Compound & Space group & System & Functional & Mean atomic volume [Å³/atom] \\
\hline
rhombohedral cesium rubidium magnesium hydride Cs$_2$RbMg$_3$H$_9$ & R-3m & -3% uniaxial strain along [11-20] & r²SCAN+SOC & 16 \\
rhombohedral ordered ZnS$_{0.5}$Se$_{0.5}$ & R3m & -1% biaxial strain in the (0001) plane & MACE-MPA-0+D3(BJ) (machine-learned potential) & 21 \\